Calculated properties

We ran Boltzmann equation in PET-MAD, on a structure that the potential relaxed and DFT didn't on NaCdSb (Pnma) (temperature: 300) and found that its share of the lattice thermal conductivity that is tunnelling between modes at 300 K by the Boltzmann equation in a learned potential is 14 %, its share of the heat-carrying phonons' scattering that is by four-phonon collisions at 300 K by the Boltzmann equation in a learned potential is 11 % and its free path beyond which half of the heat is carried at 300 K by the Boltzmann equation in a learned potential is 19.1 nm.